Calculated properties

isolated slab with 6 metal-atom layers built from bulk P42/nmc Hf₀.₅Zr₀.₅O₂ in the (110) orientation, indices based on a 3.6 × 3.6 × 5.2 Å unit cell, alternating Hf/Zr layers, 2 substitution(s) of 2 F for one O per 26 Å² on each side
functional: r²SCAN+rVV10
remark: not checked against measurements; it may have no barrier to the lower form; only metastable
effective CN in cation plane 1, numbered from the surface inward and averaged over both faces: 6.9
effective CN in cation plane 2, numbered from the surface inward and averaged over both faces: 6.6
effective CN in cation plane 3, numbered from the surface inward and averaged over both faces: 6.7

H2Se adsorbed on Si(100)-(2×1), with one H on each dimer atom, coverage 0.85 per nm², intact
functional: r²SCAN+rVV10
remark: not checked against measurements
electronic adsorption energy ΔE_ads, exothermic negative: -0.17 eV

β-Ga₂O₃(010), hydroxylated, terminal OH 5.8 nm⁻², bridging OH 5.8 nm⁻², reaction O-H* + ZnMe2 → O-ZnMe* + CH4 (first ligand exchange), A = 1.37 nm² per surface cell
functional: transition-state theory on rev-vdW-DF2//r²SCAN+rVV10
remark: r2SCAN+rVV10 missed its lab check on barriers
base-10 logarithm of the rate constant (s⁻¹) at 300 °C, with the adsorbed state as the initial state: 10.5
base-10 logarithm of the rate constant (s⁻¹) at 400 °C, with the adsorbed state as the initial state: 10.9

polar Pca2₁ ZrO₂ containing Sr on 3.12% of cation sites together with compensating O-site vacancies on 1.56% of O sites, epitaxial constraint: polar phase (111), biaxial strain -2%, orientation of lowest energy for this phase, 1 SQS, Zr₃₁SrO₆₃
functional: r²SCAN+rVV10
cell volume divided by the number of cation sites: 33.37 Å3
average biaxial film stress σ_f (compressive negative): -7.8 GPa

AlF₃/α-AlF₃(01-12) with one AlF₃ unit added, reaction Al* + 3 F* + 2 Ga(NMe2)3(g) → AlF(NMe2)2(g) + 2 GaF(NMe2)2(g) at the added Al atom (originally bonded to 5 F), surface area of 1.92 nm² per cell
functional: ωB97M-V//r²SCAN+rVV10
remark: r2SCAN+rVV10 missed its lab check on which materials etch
overall reaction energy, normalized per atom removed: 3.87 eV

adlayer of NH₂ on the Al-terminated (110) surface of Al₃Ta, in-plane cell area 1.4 nm²
functional: RPBE//rev-vdW-DF2
remark: not checked against measurements; the surface itself rearranges; at best metastable in rev-vdW-DF2; may be far too high, as forms that rebuild the surface were set aside
mean formation energy per adsorbate at 15.8 per nm², against NH₃(g) and H₂(g): 0.28 eV

glassy InGaZnO₄, O atom (bonded to 1 In, 1 Ga and 1 Zn at 1.90 to 2.11 Å), defect-free, melt-quenched sample 4
functional: r²SCAN with semicore states
remark: such values missed their lab check; a learned potential made the glass
¹⁷O quadrupole coupling constant (C_Q): 4.90 MHz

atomic N on the Al-terminated RuAl(100) surface, the most weakly bound atom of an adsorbed layer of 5.6 N atoms/nm² (4 per cell), with the others left on the surface, most stable site
functional: rev-vdW-DF2
height of the nitrogen atom over the uppermost atoms of the pristine surface: 0.40 Å
closest nitrogen–aluminum contact distance: 1.81 Å
closest nitrogen–ruthenium contact distance: 2.17 Å
distance d_N–N to the nearest neighbouring N of the overlayer: 2.95 Å
Bader charge on N: -1.70 e

α-quartz SiO₂ [P3₂21, trigonal], sulfur incorporated on the oxygen sublattice paired with magnesium incorporated on the silicon sublattice (SO–MgSi), charge -2, atom: Mg with 3 O at 1.86 to 1.89 Å and 1 S at 2.37 Å, part of the defect
functional: r²SCAN ΔSCF
remark: such values missed their lab check, which had only other elements; the frozen core may make Mg's shifts 10 to 20% too large
Mg 2p BE shift referenced to the magnesium-on-silicon defect with charge -2: 0.32 eV
initial-state component of the Mg 2p XPS chemical shift, referenced to magnesium substituting for silicon in the -2 charge state: 0.53 eV
final-state component of the Mg 2p CLS (vs. Mg_Si with q = -2): -0.21 eV

SrNi₁₂B₆ [R-3m, rhombohedral], r2SCAN-relaxed structure
functional: r²SCAN + spin-orbit coupling + Boltzmann transport with a constant mean free path
remark: the same calculation in r2SCAN missed its lab check
apparent carrier conc. n_Hall at 295 K (from magnitude of avg. R_H): 6.68 ×10²² cm⁻³
μ_H/λ at 295 K (mean free path λ in nm): 0.646 cm²/Vs

amorphous In-Ga-O with In:Ga = 2:1, In atom (neighbours O at 2.07, 2.14, 2.15 and 2.22 Å; nearest metal Ga at 3.05 Å; 2.13 Å from the defect) with the most spin in its sphere at an O vacancy (charge +1; the missing O was bonded to 4 In; nearest metals In at 2.1 Å, In at 2.2 Å, In at 2.4 Å, In at 2.5 Å and Ga at 3.4 Å)
functional: r2SCAN meta-GGA
remark: a learned potential made the glass; it may ionize in a larger cell; this form is never the stable one in HSE06
site-projected s spin magnetisation (PAW sphere): 0.048 electrons
atomic p spin population (PAW sphere): 0.029 electrons
spin-up minus spin-down d occupation in the atom's PAW sphere: 0.006 electrons

monoclinic HfO₂ [P2₁/c, monoclinic], iron incorporated on the hafnium sublattice (FeHf), charge +2, spin 3, about C1 symmetry, nucleus: Fe with 6 O at 1.80 to 2.21 Å, part of the defect and with the most spin
functional: r²SCAN on HSE06 geometries
remark: a lower, rearranged state exists
N↑ − N↓ in the atom's Voronoi cell: 3.436 electrons

thermal ALD of RhAl on Al/Rh-terminated RhAl(110) from Rh(acac)3, then AlH3(N(CH3)3), doses: 10 Pa for 2 s then 100 Pa for 10 s, with 5 s purges, acac: acetylacetonate
functional: a mean-field microkinetic model on r²SCAN+rVV10//rev-vdW-DF2 (worse than guessing on published processes)
remark: this model missed its lab check; the model has no sink for the precursor's carbon, so any that stays limits growth; no growth of RhAl, with solid Al2O3 favoured; that may be false, as this functional puts deposition too far uphill
net Al loading per cycle at T = 100 °C: 0.00 atoms/nm²
net Rh loading per cycle at T = 100 °C: 0.00 atoms/nm²

Li/Sc co-doped zinc-blende ZnO (25% Li and 25% Sc, as fractions of cation sites), σ = 0, single SQS configuration, Zn₂₄Li₁₂Sc₁₂O₄₈
functional: DFT-LDA
remark: not checked against measurements
a lattice parameter: 4.515 Å

zincblende InAs [F-43m, cubic], calcium incorporated on the indium sublattice (CaIn), q = -1, defect density 1×10²⁰ cm⁻³, RTA at 300 K, without phonon-carrier scattering
functional: r²SCAN + T-matrix and Boltzmann transport
remark: this method missed its lab check on dopants that give free carriers; the defect's scattering is probably a little low; the host's gap nearly or wholly closes in this functional
phonon frequency at 50% cumulative lattice thermal conductivity: 0.86 THz
phonon MFP at 50% thermal conductivity accumulation: 230 nm

clean W(110), phenylphosphonic acid adsorbed, A = 1.13 nm² per cell
functional: optB88-vdW//r²SCAN+rVV10
remark: not checked against measurements
molecular adsorption energy (negative if bound): -3.56 eV

SiO₂ on (11-20) 4H-SiC, added C atom (bonded to 1 C at 1.37 Å and 2 Si at 1.78 to 1.79 Å; 6.4 Å into the 4H-SiC from the interface) at interstitial C (charge 0; spin moment 2 μB; 6.4 Å into the 4H-SiC from the interface) in a stack
functional: r²SCAN ΔSCF on HSE06 geometries
remark: atoms' shifts narrowly missed their lab check; one small model of the interface; the mean of any spin-split line
shift in the carbon 1s core-electron binding energy from its mean inside the pristine 4H-SiC: -0.37 eV

[Al(H₂O)₆]³⁺(aq) + H₂NSO₃⁻(aq) ⇌ [Al(H₂NSO₃)(H₂O)₅]²⁺(aq) + H₂O, ligand, in any protonation state: sulfamate
functional: ωB97M-V/C-PCM//B3LYP-D4 with no outer waters
remark: the same calculation in ωB97M-V/SMD missed its lab check
common logarithm of the equilibrium binding constant at 25 °C: 10.8

a free-standing (111) film of 5 cation layers cut from polar orthorhombic (Pca21) ZrO2, polar axis c, with 1 × (O added as a peroxide) on each face per 46 Å² cell
functional: r²SCAN+rVV10
remark: not checked against measurements; only metastable; rough
singlet-to-triplet excitation energy: 3.1 eV

amorphous In-Ga-Zn oxide (In:Ga:Zn = 2:2:1), Ga atom (bonded to 4 O; 3.73 Å from the defect) at interstitial H (charge -1; as a hydroxyl; nearest metals Ga at 2.3 Å, In at 2.5 Å, In at 2.7 Å, In at 2.9 Å and Zn at 3.2 Å)
functional: r2SCAN meta-GGA
remark: not checked against measurements; a learned potential made the glass; metals trap two of the electrons, and in HSE06 such forms are almost never as stable as charge +1; without the cell's charged background, about 0.2 eV higher per unit of positive charge; with the core hole its sign may differ
Ga 1s XPS binding energy shift (initial-state approximation) referenced to the mean of all Ga sites in the defect-free film: 0.39 eV
change in the atom's initial-state Ga 1s binding energy on introducing the defect: -0.15 eV

amorphous In-Zn-O with In:Zn = 1:2, Zn atom (bonded to 4 O; 3.94 Å from the defect) (the higher in coupling of 2 such) at an O vacancy holding two H (charge +2; as one H on metal and a hydroxyl; the missing O was bonded to 2 In and 2 Zn; nearest metals Zn at 2.0 Å, In at 2.1 Å, In at 2.6 Å, Zn at 3.0 Å and Zn at 3.0 Å)
functional: LAK on r²SCAN geometries
remark: such values missed their lab check; a learned potential made the glass
nuclear quadrupole coupling constant C_Q of ⁶⁷Zn: 35.3 MHz

isolated neutral Ti–Pd diatomic system, head-on impact, CM-frame energies, lowest electronic state obtained
functional: scalar-relativistic MP2
remark: not checked against measurements
apsis of the collision at 1 eV: 1.633 Å
apsis of the collision at 3 eV: 1.566 Å
apsis of the collision at 30 eV: 1.255 Å
apsis of the collision at 100 eV: 1.021 Å
apsis of the collision at 300 eV: 0.806 Å
apsis of the collision at 1000 eV: 0.595 Å

Ru₂Al₃ [I4/mmm, tetragonal], O bound to the Ru vacancy
functional: RPBE on rescaled r²SCAN geometries
remark: not checked against measurements
log10 of the vacancy concentration per host atom required to trap 50% of the O at 100 °C: -33.4
log10 of the vacancy concentration per host atom required to trap 50% of the O at 400 °C: -18.6
log10 of the vacancy concentration per host atom required to trap 50% of the O at 800 °C: -11.7

bare GaN(10-10) surface
functional: r²SCAN ΔSCF on r²SCAN+rVV10 geometries
remark: its lab check passed, but had no case like this; its calibration, in a metal, may not carry over
Ga 2p3/2 binding energy (interior line, about 5 Å deep, referenced to the vacuum level, calibrated to one measured line): 1121.56 eV